Calculated properties

## AlNbO4 [P21212], +0.5% biaxial strain in the (100) plane
PBEsol results
lattice constant a: 4.468 Å
lattice constant b: 4.961 Å
lattice constant c: 5.515 Å
density: 4.995 g/cm³
mean distance to the nearest neighbour: 1.920 Å
shortest distance from Al to its first shell of neighbours: 1.877 Å

## Pd6AuCu2Sn3 [Pmmm], -2.25% equibiaxial strain in (010)
r²SCAN results
lattice constant a: 3.784 Å
lattice constant b: 4.176 Å
lattice constant c: 11.87 Å
density: 11.68 g/cm³
mean distance to the nearest neighbour: 2.714 Å
shortest distance from Cu to its first shell of neighbours: 2.681 Å

## rock salt BaS, +2.4% equibiaxial strain in (111)
PBEsol results
lattice constant a: 6.395 Å
density: 4.308 g/cm³
mean distance to the nearest neighbour: 3.198 Å
shortest distance from S to its first shell of neighbours: 3.198 Å
longest distance from S to its first shell of neighbours: 3.198 Å
strain normal to the (111) plane: -2.386 %
experiment: unstrained BaS (Fm-3m): density 4.25 g/cm³; unstrained BaS (cubic, Fm-3m): a = 6.363 Å

## Ni3S [C2/m]
r²SCAN results
lattice constant a: 7.913 Å
lattice constant b: 3.510 Å
lattice constant c: 6.928 Å
density: 7.395 g/cm³
mean distance to the nearest neighbour: 2.191 Å
β of the conventional cell: 103.7 °

## ilmenite-type ZnTiO3, uniaxial strain ∥ [0001]: -1%
HSE06 results
lattice constant a: 5.084 Å
lattice constant c: 13.79 Å
density: 5.203 g/cm³
mean distance to the nearest neighbour: 1.900 Å
shortest distance from O to its first shell of neighbours: 1.868 Å
longest distance from O to its first shell of neighbours: 2.238 Å
experiment: unstrained ZnTiO3 (R-3): density 5.12 g/cm³ (298 K); unstrained ZnTiO3 (ilmenite, R-3): a = 5.079, c = 13.927 Å

## CdHg3MgSe5 [Imm2], under 1.5 GPa pressure
r²SCAN results
lattice constant a: 4.314 Å
lattice constant b: 4.314 Å
lattice constant c: 30.08 Å
density: 6.723 g/cm³
mean distance to the nearest neighbour: 2.617 Å
shortest distance from Cd to its first shell of neighbours: 2.633 Å

## PtZrSe3Te [Pm], -0.75% uniaxial strain along [001]
r²SCAN+rVV10 results
lattice constant a: 6.179 Å
lattice constant b: 3.799 Å
lattice constant c: 6.224 Å
density: 7.399 g/cm³
mean distance to the nearest neighbour: 2.586 Å
shortest distance from Pt to its first shell of neighbours: 2.532 Å

## Ga2AlB2P5 [R3m]
r²SCAN results
lattice constant a: 3.604 Å
lattice constant c: 44.76 Å
density: 3.393 g/cm³
mean distance to the nearest neighbour: 2.137 Å
shortest distance from Ga to its first shell of neighbours: 2.271 Å
longest distance from Ga to its first shell of neighbours: 2.333 Å